Within DFT (r2SCAN), Y2C3N6 [C2/m] is found to have a volume of 12.7 Å³/atom.